Calculated properties

monoclinic hafnium oxide, substitutional Au impurity at the Hf site (Au_Hf), lowest-energy configuration for each charge state by DD-r²SCAN (remark: not checked against measurements) => relaxation volume in charge state +1 with the Fermi level at the valence band maximum 0.0 Å³, relaxation volume for q = +1, E_F at the CBM 1.2 Å³, slope of defect formation energy vs. (001) biaxial tensile strain, charge state +1, Fermi level at VBM 105 meV/%, formation energy change per unit tensile strain under [100] uniaxial stress, q = +1, E_F at the valence band maximum 23 meV/%
α-Al2O3 (space group R-3c), interstitial In, in the lowest form on its migration path by DFT-PBEsol (remark: a rival form or path lies close; not checked against measurements) => relaxation volume in charge state +1 with the Fermi level at the valence band maximum 28.3 Å³, relaxation volume for q = +1, E_F at the CBM 36.5 Å³